According to r2SCAN, TiNbMo2 in Fm-3m has a shear modulus of 39.0 GPa, a Young's modulus of 110 GPa, a Poisson ratio of 0.41, a density of 8.54 g/cm³, a hydrostatic bulk modulus of 202 GPa and a universal anisotropy index of 1.1. According to r2SCAN, Mn$_2$SbAs in P$\bar{6}$m2, no. 187 has a shear modulus of 33.8 GPa, a Young's modulus of 84.8 GPa, a Poisson ratio of 0.25, a density of 6.49 g/cm³, a hydrostatic bulk modulus of 56.1 GPa and a universal anisotropy index of 0.45. At the r2SCAN level, the chromium cobalt silicide CrCoSi in Pnma, no. 62 shows a shear modulus of 125 GPa, a Young's modulus of 301 GPa, a Poisson ratio of 0.20, a density of 6.43 g/cm³, a hydrostatic bulk modulus of 167 GPa and a universal anisotropy index of 0.22. At the r2SCAN level, monoclinic InGaAl2S6 in C2/c shows a shear modulus of 15.2 GPa, a Young's modulus of 38.3 GPa, a Poisson ratio of 0.26, a density of 3.08 g/cm³, a hydrostatic bulk modulus of 22.9 GPa and a universal anisotropy index of 2.8. At the r2SCAN level, the manganese chromium hafnium sulfide MnCr$_2$HfS$_6$ in R3, no. 146 shows a shear modulus of 46.1 GPa, a Young's modulus of 118 GPa, a Poisson ratio of 0.28, a density of 4.73 g/cm³, a hydrostatic bulk modulus of 87.8 GPa and a universal anisotropy index of 0.27. According to r2SCAN, Mn$_2$RuIr$_9$ intermetallic in P4/mmm, no. 123 has a shear modulus of 197 GPa, a Young's modulus of 488 GPa, a Poisson ratio of 0.24, a density of 19.2 g/cm³, a hydrostatic bulk modulus of 311 GPa and a universal anisotropy index of 0.28. According to r2SCAN, the gadolinium tantalum oxide Gd$_3$TaO$_7$ in Cmcm, no. 63 has a shear modulus of 88.1 GPa, a Young's modulus of 220 GPa, a Poisson ratio of 0.25, a density of 8.53 g/cm³, a hydrostatic bulk modulus of 143 GPa and a universal anisotropy index of 0.22. According to r2SCAN, the lanthanum cobalt phosphide LaCo$_8$P$_5$ in Pmmn, no. 59 has a shear modulus of 102 GPa, a Young's modulus of 258 GPa, a Poisson ratio of 0.27, a density of 7.41 g/cm³, a hydrostatic bulk modulus of 183 GPa and a universal anisotropy index of 0.09.